When a Mg5S4Te(11-20) slab (R-3m) (5.7 Å thick film) is calculated with RPBE, the ionisation energy is 3.98 eV.
When a MgHf2O5(001) slab (Cmcm) (10.4 Å thick film) is calculated with rSCAN, the ionisation energy is 5.71 eV.
When the (001) surface of NaO3Cl (P21/m) (6.2 Å film) is calculated with vdW-DF-C09, the ionisation energy is 6.63 eV.
When the (11-20) surface of GaBP2 (R3m) (3.5 Å film) is calculated with GGA-PBE, the ionisation energy is 5.47 eV.
We ran LAK on a NaCl-type SrTe(110) slab (11.9 Å thick film) and found that its ionisation energy is 4.26 eV.
When a two-dimensional structure of BiSbSeTe2 (P2_1/m) (1 ML) is calculated with PBEsol+D3(BJ), the ionisation energy is 5.35 eV.
When the (11-20) surface of wurtzite SnC (P63mc) (10.7 Å film, hydrogen-capped) is calculated with GGA-PBEsol, the ionisation energy is 4.54 eV.
We ran GGA-PBE on the (111) surface of Mg3P2 (Pn-3m) (7.0 Å film) and found that its ionisation energy is 4.26 eV.
When a slab cut parallel to the (110) plane of SrS (~8 Å thick, outermost Sr replaced by Sn) is calculated with HSE06@PBE, the ionisation energy is 5.65 eV.
We ran GGA-PBE on the (001) surface of Ge (P43212) (10.5 Å film, hydrogen-capped) and found that its ionisation energy is 5.05 eV.
When a hexagonal La2O3(0001) slab (6.0 Å thick film) is calculated with GGA-PBEsol, the ionisation energy is 5.63 eV.
When a sheet of alpha-MgCl2 (R-3m) (4 layers) is calculated with HSE06@PBE, the ionisation energy is 9.04 eV.
When a two-dimensional structure of In2SeS (P6_3mc) (3L) is calculated with PBE+D3(BJ) (remark: doubtful), the ionisation energy is 5.96 eV.
When a (0001) film of Al2O3 (about 9 Å thick, with Sc for the outermost Al) is calculated with GGA-PBE, the ionisation energy is 2.84 eV.
When a MgZn4S5(100) slab (I-4) (12.8 Å thick film) is calculated with GGA-PBE, the ionisation energy is 6.02 eV.
We ran rSCAN on a ScInN2(110) slab (P4/mmm) (4.6 Å thick film) and found that its ionisation energy is 3.95 eV.
We ran HSE on the (11-20) surface of SiGe (R-3m) (9.9 Å film, hydrogen-capped) and found that its ionisation energy is 4.96 eV.
When the (11-20) surface of KNaI2 (R-3m) (4.7 Å film) is calculated with HSEsol, the ionisation energy is 6.39 eV.
We ran optB86b-vdW on a hexagonal La2O2S(11-20) slab (8.1 Å thick film) and found that its ionisation energy is 4.39 eV.
We ran rVV10 on a two-dimensional structure of MoSeTe (P3m1) (4L) (remark: doubtful) and found that its ionisation energy is 5.63 eV.
We ran GGA-PBE on a two-dimensional structure of CdI2-type PtSe2 (2L) and found that its ionisation energy is 4.80 eV.
We ran DFT-LDA on the (110) surface of NbP (I41md) (14.2 Å film) and found that its ionisation energy is 4.20 eV.
We ran HSE on a delafossite LaCuO2(11-20) slab (3.9 Å thick film) and found that its ionisation energy is 5.12 eV.
We ran GGA-PBE on a cristobalite-type GeO2(001) slab (P4_12_12) (7.3 Å thick film) and found that its ionisation energy is 8.07 eV.